Within ωB97X-D3(BJ), the transition state of the gas-phase protolysis Zr(N(CH3)2)4 + CH3OH → Zr(N(CH3)2)3(CH3O) + HN(CH3)2 (singlet reaction channel) is found to have an interatomic distance R(Zr-N) of the cleaving bond of 2.22 angstrom, an order of the breaking zirconium-nitrogen bond from Mayer analysis of 0.61, an interatomic distance R(H-O) of the cleaving bond of 1.08 angstrom, an order of the breaking hydrogen-oxygen bond from Mayer analysis of 0.66, a length of the developing zirconium–oxygen bond of 2.34 angstrom and a BO_Mayer(Zr–O) of the forming bond of 0.38. Within ωB97X-D3(BJ), the product complex of the gas-phase ligand exchange Zr(N(CH3)2)4 + Si2H6 → ZrH(N(CH3)2)3 + CH3N(CH3)SiH2SiH3 (singlet) is found to have a Zr-N bond length (bond that breaks during the reaction) of 2.34 angstrom, a bond order (Mayer) of the Zr–N bond broken on going from reactants to products of 0.34, a Si-H bond length (bond that breaks during the reaction) of 1.84 angstrom, a bond order (Mayer) of the Si–H bond broken on going from reactants to products of 0.32, a separation of the zirconium and hydrogen atoms between which the reaction forms a bond of 1.99 angstrom and a Zr–H Mayer BO (bond made in the reaction) of 0.48.